Calculated properties

Formula  Space group  Theory  Conduction-band effective mass [m0]
monoclinic KTlO  C2/m  r2SCAN meta-GGA  0.43
orthorhombic K2PdPo2  Immm  r2SCAN+rVV10  0.33
tetragonal RbNa2NbO4  I-42m  r2SCAN meta-GGA  0.67
tetragonal ZnBeO2  I-42d  r2SCAN meta-GGA  0.39
BaTi11O20  P-1  r2SCAN+U  13.00
Cs2U3S8  C2/m  r2SCAN+rVV10  1.10
orthorhombic chromium uranate  Pbcn  r2SCAN+U  8.90
orthorhombic Na2AgAs  Cmcm  r2SCAN meta-GGA  0.30
trigonal KLi2CeSb2  P-3m1  r2SCAN+rVV10  1.40
monoclinic Ga3AsS3  Cm  r2SCAN meta-GGA  0.20
monoclinic ordered ZnSnAs0.5P1.5  C2  r2SCAN meta-GGA  0.09
monoclinic ZnV3(P2O7)2  P21/c  r2SCAN+U  0.73
AlNb(PO4)2(SO4)  Cc  r2SCAN meta-GGA  4.00
triclinic ordered Rb0.5Li0.5FeCl3  P1  r2SCAN+U+rVV10  40.00
triclinic C20H28N6O6S2  P-1  r2SCAN+rVV10  15.00
monoclinic Na3NiSc2O6  C2/m  r2SCAN+U  22.00
orthorhombic CeBeSc2N4  Cmcm  r2SCAN meta-GGA  2.20
monoclinic Tl2SrZnF6  C2/m  r2SCAN meta-GGA  0.49
triclinic BiNiNbO5  P-1  r2SCAN+U  2.70
orthorhombic Mg2BiBr  Cmcm  r2SCAN+rVV10  0.15
Co(HSeO3)2·2H2O  P21/c  r2SCAN+U+rVV10  2.40
triclinic C12H11BrO4S  P-1  r2SCAN+rVV10  3.60
cubic MgS2  Pa-3  r2SCAN meta-GGA  0.88
Ba2InGaSe5  Cmc21  r2SCAN+rVV10  0.43
orthorhombic Li2Mg3F8  Cmce  r2SCAN meta-GGA  0.61
LiTlPu2O8  Cmmm  r2SCAN meta-GGA  4.60
monoclinic Rb5Zr2F13  C2/m  r2SCAN meta-GGA  5.20
triclinic C8H10Cl2O2Ru  P-1  r2SCAN+rVV10  4.40
tetragonal Cs2ZrI2Br4  I4/mmm  r2SCAN+rVV10  1.60
Ti2(PO4)2(SO4)  Cc  r2SCAN meta-GGA  10.00
C12H10N2O5  P-1  r2SCAN+rVV10  34.00
tetragonal Sr3PbF8  I4/mmm  r2SCAN meta-GGA  1.10